First-principles data

crystal  system  method  bond distance of the new Si-Si bond in the product state [Å]  d(Cl-Si) of the new bond, product [Å]
otherwise H-covered Si(001)-(2×1) with SB steps (rebonded)  reaction SiH2Cl2(g) → SiH2Cl* + Cl* (dissociative adsorption) at the two atoms of the upper terrace's last dimer (bare Si and bare Si), 4.73 nm² simulation cell  r2SCAN+rVV10  2.33  2.09